{"formula": "F loss from MoF₅* to give MoF₄* and F* on the Si-terminated (110) facet of Mo₃Si already carrying 17.7 Mo adatoms per nm²", "case": "supercell area of 1.35 nm²", "xc": "RPBE//rev-vdW-DF2", "remark": "the clean surface's value is doubtful; further bonds break past the saddle", "TS energy shift, covered minus clean surface, gas-referenced [eV]": -3.01}
{"formula": "HCHO* dissociation to HCO* and H* on the Ir(111) surface at a Cp precoverage of 1.9 nm⁻²", "case": "supercell area of 1.61 nm²", "xc": "RPBE//rev-vdW-DF2", "remark": "the layer has a lower arrangement that the search missed; the saddle is mainly another motion than the bond's breaking; the clean surface's cell may differ in width; the clean surface's value is doubtful", "TS energy shift, covered minus clean surface, gas-referenced [eV]": 0.07}
{"formula": "surface step Al(CH₃)₂Cl(ads) → Al(CH₃)Cl(ads) + CH₃(ads) on Al/Ni-terminated NiAl(110) with a preadsorbed iPr-amd coverage of 1.2 nm⁻²", "case": "1.64 nm² cell, iPr-amd: N,N'-diisopropylacetamidinate", "xc": "rev-vdW-DF2", "remark": "this method missed its lab check on clean surfaces' barriers; the barrier may be too high, as the path starts above the reactants' lowest state; the saddle has no imaginary mode on a rigid slab; the clean surface's cell may differ in width", "TS energy shift, covered minus clean surface, gas-referenced [eV]": 0.40}
{"formula": "reaction Mo(N(CH3)2)4* → Mo(CH3NCH2)(N(CH3)2)3* + H* on Si-terminated tetragonal MoSi2(112) precovered with 4.8 CH3 per nm²", "case": "supercell area of 1.65 nm²", "xc": "RPBE//rev-vdW-DF2", "remark": "the barrier may be too high, as the path starts above the reactants' lowest state; the clean surface was searched harder than the layer; it binds differently on the clean surface", "TS energy shift, covered minus clean surface, gas-referenced [eV]": 3.14}
{"formula": "elementary step NbI₅* → NbI₄* + I* on NbSi₂(101̄2) (Si termination) with CH₃ pre-adsorbed at 6.5 per nm²", "case": "supercell area of 1.53 nm²", "xc": "RPBE//rev-vdW-DF2", "remark": "the barrier may be far too high, as the path may not begin at the reactant's lowest pose; the surface itself rearranges; the layer rearranges into a higher form than its reference, and a lower one may exist; may include a further rebuilding of the surface; it binds differently on the clean surface", "TS energy shift, covered minus clean surface, gas-referenced [eV]": 5.48}
{"formula": "reaction Ru(chd)(CO)3* → Ru(CO)3* + chd* on Ru(0001) precovered with 3.8 CO per nm²", "case": "1.59 nm² cell, chd: 1,3-cyclohexadiene", "xc": "rev-vdW-DF2", "remark": "this method missed its lab check on clean surfaces' barriers; only an estimate, as no saddle converged; the clean surface's value is doubtful", "TS energy shift, covered minus clean surface, gas-referenced [eV]": 0.05}
{"formula": "elementary step CH₃CH₂I* → CH₃CHI* + H* on CO-covered Mo(110) with 10.7 preadsorbed CO per nm²", "case": "supercell area of 1.12 nm²", "xc": "RPBE//rev-vdW-DF2", "remark": "the clean surface's value is doubtful", "TS energy shift, covered minus clean surface, gas-referenced [eV]": 3.35}
{"formula": "reaction Rh(EtCp)(chd)* + H* → Rh(chd)* + EtCpH* on Rh(211) precovered with 11.2 H per nm²", "case": "1.78 nm² cell, EtCpH: 1-ethylcyclopentadiene, chd: 1,3-cyclohexadiene", "xc": "rev-vdW-DF2", "remark": "this method missed its lab check on clean surfaces' barriers; the clean surface's value is doubtful; an earlier saddle may be higher; it binds differently on the clean surface; the clean surface's cell may differ in width", "TS energy shift, covered minus clean surface, gas-referenced [eV]": -1.24}
{"formula": "Si₂Cl₆* → SiCl₂SiCl₃* + Cl* on Si-terminated IrSi(011) (b < a < c) with 10.2 P nm⁻² preadsorbed", "case": "supercell area of 1.57 nm²", "xc": "rev-vdW-DF2", "remark": "this method missed its lab check on clean surfaces' barriers; the saddle has no imaginary mode on a rigid slab; DFT didn't follow the whole path; it binds differently on the clean surface", "TS energy shift, covered minus clean surface, gas-referenced [eV]": -0.05}
{"formula": "the reaction SiH4* → SiH3* + H* on Co/Si-terminated CoSi(100) precovered with 3.4 CO per nm²", "case": "1.17 nm² cell", "xc": "RPBE//rev-vdW-DF2", "remark": "the clean surface's value is doubtful", "TS energy shift, covered minus clean surface, gas-referenced [eV]": 0.02}
{"formula": "reaction Ni(CH2CHCH2)(Cp)* → Ni(Cp)* + CH2CHCH2* on Ni/Si-terminated NiSi(111) precovered with 1.9 (Cp) per nm²", "case": "supercell area of 1.54 nm²", "xc": "rev-vdW-DF2", "remark": "this method missed its lab check on clean surfaces' barriers; the clean surface was searched harder than the layer; DFT didn't follow the whole path; the clean surface's cell may differ in width; it binds differently on the clean surface", "TS energy shift, covered minus clean surface, gas-referenced [eV]": -0.24}
{"formula": "surface reaction AlI₃(ads) → AlI₂(ads) + I(ads) on Al/Ir-terminated IrAl(110) initially covered with 7.8 Cl adatoms per nm²", "case": "supercell area of 1.02 nm²", "xc": "r²SCAN+rVV10//rev-vdW-DF2", "remark": "the same calculation in rev-vdW-DF2 missed its lab check on clean surfaces' barriers; the barrier may be too high, as the path starts above the reactants' lowest state; the saddle is mainly another motion than the bond's breaking; it binds differently on the clean surface", "TS energy shift, covered minus clean surface, gas-referenced [eV]": 3.05}
{"formula": "Si₃H₈* → SiH₃SiHSiH₃* + H* on Si-terminated PtSi(011) (b < a < c) with 5.1 F nm⁻² preadsorbed", "case": "supercell area of 1.58 nm²", "xc": "rev-vdW-DF2", "remark": "this method missed its lab check on clean surfaces' barriers; it binds differently on the clean surface", "TS energy shift, covered minus clean surface, gas-referenced [eV]": 0.18}
{"formula": "surface reaction AlCl₃(ads) → AlCl₂(ads) + Cl(ads) on Al/Rh-terminated RhAl(110) initially covered with 11.9 F adatoms per nm²", "case": "supercell area of 1.01 nm²", "xc": "RPBE//rev-vdW-DF2", "remark": "the surface itself rearranges; counts from the reactant's rearranged layer; may include a further rebuilding of the surface; it binds differently on the clean surface", "TS energy shift, covered minus clean surface, gas-referenced [eV]": 1.10}
{"formula": "reaction HF* → F* + H* on Si-terminated TaSi₂(101̄2) precovered with 19.6 F per nm²", "case": "supercell area of 1.53 nm²", "xc": "r²SCAN+rVV10//rev-vdW-DF2", "remark": "the same calculation in rev-vdW-DF2 missed its lab check on clean surfaces' barriers; the layer has a lower arrangement that the search missed; the surface itself rearranges; counts from the reactant's rearranged layer; the top may be too high, as its layer is in a higher form than the reactant's; may include a further rebuilding of the surface; a lower path, on which other bonds change too, may exist; it binds differently on the clean surface", "TS energy shift, covered minus clean surface, gas-referenced [eV]": 1.81}
{"formula": "reaction Ru(Me-amd)2(CO)2* → Ru(Me-amd)2(CO)* + CO* on Al-terminated RuAl(100) precovered with 1.9 CH3CH(CH2)CH3 per nm²", "case": "1.61 nm² cell, Me-amd: N,N'-dimethylacetamidinate", "xc": "optB88-vdW//rev-vdW-DF2", "remark": "the same calculation in rev-vdW-DF2 missed its lab check on clean surfaces' barriers; the saddle has no imaginary mode on a rigid slab; DFT didn't follow the whole path; it binds differently on the clean surface", "TS energy shift, covered minus clean surface, gas-referenced [eV]": -0.95}
{"formula": "the reaction SiCl4* → SiCl3* + Cl* on Ru/Si-terminated CsCl-type RuSi(110) precovered with 12.3 F per nm²", "case": "0.97 nm² cell", "xc": "rev-vdW-DF2", "remark": "this method missed its lab check on clean surfaces' barriers; the layer has a lower arrangement that the search missed; the surface itself rearranges; counts from the reactant's rearranged layer; the top may be too high, as its layer is in a higher form than the reactant's; may include a further rebuilding of the surface; only an estimate, as no saddle converged; DFT didn't follow the whole path; the clean surface's value is doubtful; it binds differently on the clean surface", "TS energy shift, covered minus clean surface, gas-referenced [eV]": 2.75}
{"formula": "elementary step *Si₃H₈ → *SiH₃SiH₂SiH₂ + *H on Si-terminated C54-TiSi₂(111) in the presence of 3.7 preadsorbed N(CH₃)₂ per nm²", "case": "supercell area of 1.36 nm²", "xc": "RPBE//rev-vdW-DF2", "remark": "the surface itself rearranges; the layer rearranges into a higher form than its reference, and a lower one may exist; it binds differently on the clean surface", "TS energy shift, covered minus clean surface, gas-referenced [eV]": 1.52}
{"formula": "reaction SiH4* + F* → SiH3* + HF* on Si-terminated MnP-type RhSi(011) (axes b < a < c) precovered with 10.1 F per nm²", "case": "supercell area of 1.58 nm²", "xc": "optB88-vdW//rev-vdW-DF2", "remark": "the same calculation in rev-vdW-DF2 missed its lab check on clean surfaces' barriers; the layer has a lower arrangement that the search missed; the barrier may be too high, as the path starts above the reactants' lowest state; the surface itself rearranges; the layer rearranges into a lower form than its reference; may include a further rebuilding of the surface; it binds differently on the clean surface; the clean surface's value is doubtful", "TS energy shift, covered minus clean surface, gas-referenced [eV]": 1.65}
{"formula": "SiH₂Cl₂(a) → SiH₂Cl(a) + Cl(a) on Si-terminated t-WSi₂(112) predosed to a coverage of 18.5 W atoms/nm²", "case": "supercell area of 1.24 nm²", "xc": "optB88-vdW//rev-vdW-DF2", "remark": "the same calculation in rev-vdW-DF2 missed its lab check on clean surfaces' barriers; the layer is metastable; only an estimate, as no saddle converged; it binds differently on the clean surface; further bonds break past the saddle", "TS energy shift, covered minus clean surface, gas-referenced [eV]": -3.71}
{"formula": "SiH₂Cl₂* → SiHCl₂* + H* reaction on Ni-precovered (22.9 Ni/nm²), Ni-terminated δ-Ni₂Si(100) with axes b < a < c", "case": "supercell area of 1.05 nm²", "xc": "RPBE//rev-vdW-DF2", "remark": "the saddle is mainly another motion than the bond's breaking; it binds differently on the clean surface", "TS energy shift, covered minus clean surface, gas-referenced [eV]": 1.01}
{"formula": "the reaction Al(CH3)2Cl* → Al(CH3)Cl* + CH3* on Al/Sc-terminated Al3Sc(111) precovered with 16.4 Al per nm²", "case": "1.16 nm² cell", "xc": "rev-vdW-DF2", "remark": "this method missed its lab check on clean surfaces' barriers; the saddle has no imaginary mode on a rigid slab; the surface itself rearranges; it binds differently on the clean surface", "TS energy shift, covered minus clean surface, gas-referenced [eV]": -0.23}